Crystal  Symmetry  Case  Theory  Remark  Result
SrCaO4  C2  -  DFT-r2SCAN  -  formation energy from the elements -2.16 eV per atom
Ag2GaBS4  I-4  -  MVS  -  conduction-band effective mass 0.25 m₀
rock-salt CaO  Fm-3m  +3% shear strain between [110] and [001]  DFT-r2SCAN  -  lowest ω_opt(Γ) (< 0 if imaginary) 289.4 cm^-1
MgTe  R3m  (0001) biaxial strain, ε = +1%  DFT-PBEsol  without LO-TO splitting  highest-frequency Γ mode without LO–TO splitting 265 cm^-1
Rh3Zn  P63/mmc  on the lattice of Cu3Zn  DFT-r2SCAN  -  electrical resistivity at 300 K 18.0 micro-ohm cm
ZnCdSn2P3Sb  P1  -  DFT-HSE06  -  conduction-band effective mass 0.07 m₀
Zr2Bi  I4/mmm  -  DFT-r2SCAN  without LO-TO splitting  highest-frequency Γ mode without LO–TO splitting 249 cm^-1
Al2Ga2Ca2Se3S5  P1  -  r²SCAN+rVV10  -  mh* (harmonic average over directions) 1.207 m₀; mixing enthalpy with respect to Cmcm CaGaAlS4 and Cmcm CaGaAlSe4 -0.258 meV per atom
Hf2Ti2CN3  Imm2  -  OFR2  -  N(E) within ~0.2 eV of EF 0.329 states/eV per atom
In2SeS  Cm  -  rev-vdW-DF2  doubtful: two programs disagree under rev-vdW-DF2  computed band gap 0.92 eV
Cu4Ti3  I4/mmm  (001) biaxial strain, ε = -2%  PET-OMat-S (machine-learned potential)  -  lowest ω_opt(Γ) (< 0 if imaginary) 113.0 cm^-1
SnGeSi  P3m1  (0001) biaxial strain, ε = -1%  GFN1-xTB (tight binding)  -  volume 25.7 Å3/atom
TaV5  P-3m1  -  PET-MAD-S 1.6 (machine-learned potential)  -  elastic stiffness constant C44 41.62 GPa; Hill-averaged Poisson ratio 0.391; longitudinal sound speed in the polycrystalline material 4.780 km/s; speed of sound (shear waves, polycrystal) 2.022 km/s; ΘD (elastic) 280.2 K
AlSe  Fm-3m  -  DFT-r2SCAN  -  volume 20.2 Å3/atom
Pd3Hf  Pm-3m  -  MACE-MPA-0 (machine-learned potential)  -  frequency of the highest optical mode at Γ in the computed cell 213.2 cm^-1
TaBiS4  I4_1/a  -  GAM  -  mh* (harmonic average over directions) 1.001 m₀